Calculated properties

We ran DFT (r2SCAN) on Si3P5H7 (P1) and found that its ΔEf is -0.06 eV atom⁻¹.

We ran r2SCAN0 on PrP₃O₉ (No. 20) and found that its ΔEf is -2.79 eV atom⁻¹.

When Sr4SeS3 (C2/m) is calculated with r2SCAN+rVV10, the ΔEf is -2.46 eV atom⁻¹.

We ran DFT (PBE) on OsSbS (No. 14) and found that its ΔEf is -0.24 eV atom⁻¹.

We ran r2SCAN+U on Sr₂BiFeO₆ (No. 87) and found that its ΔEf is -2.18 eV atom⁻¹.

When TaCoSb (No. 216) is calculated with DFT (r2SCAN), the ΔEf is -0.08 eV atom⁻¹.

We ran r2SCANh on Lu₂BiO₄Br (No. 99) and found that its ΔEf is -2.82 eV atom⁻¹.

We ran DFT (PBE) on TaRhB (No. 62) and found that its ΔEf is -0.58 eV atom⁻¹.